DFT results

[DFT-PBE] Zn2Cd2S3Se (space group Amm2, no. 38): average nearest-neighbor distance around Cd (CN = 4) = 2.578 angstrom
[DFT-PBE] MgCdZn6O8 (space group Imm2): average nearest-neighbor distance around Cd (CN = 4) = 2.190 angstrom
[DFT-PBEsol] Cd2Zn3O5 (space group Cm, no. 8): average nearest-neighbor distance around Cd (CN = 4) = 2.192 angstrom
[DFT-PBEsol] Be2ZnCd3Te6 (space group P1, no. 1): average nearest-neighbor distance around Cd (CN = 4) = 2.789 angstrom